RP Ba$_{4}$Ti$_{3}$O$_{10}$, stress-free by DFT (PBEsol) (remark: not checked against measurements) -> ΔE vs. 3 BaTiO$_{3}$ (perovskite) + 1 BaO (rock salt) -397.0 meV per formula unit